Task: estimate the PBEsol result for CaV2O6 (C2/m) (+2.4% biaxial strain in the (001) plane).
Answer: strain energy 3.568 meV per atom and average in-plane stress (σxx + σyy)/2 (tensile > 0) 1.856 GPa

Task: estimate the PET-OMat-S (machine-learned potential) result for chalcopyrite silver aluminium diselenide (I-42d, no. 122) (+1.6% uniaxial strain along [110], other dimensions held).
Answer: strain energy 1.610 meV per atom and uniaxial stress σ (positive in tension) 1.283 GPa

Q: What does PET-OMAD-S (machine-learned potential) give for CuNi2AuIn2 (Cmmm) (+1.5% uniaxial strain along [001])?
A: The strain energy is 1.926 meV per atom and the uniaxial stress σ (positive in tension) is 2.424 GPa.

Q: What does PET-MAD-S 1.6 (machine-learned potential) give for Cr3Si-type triniobium aluminide (-1.5% uniaxial strain along [001])?
A: The strain energy is 1.451 meV per atom and the uniaxial stress σ (positive in tension) is -1.828 GPa.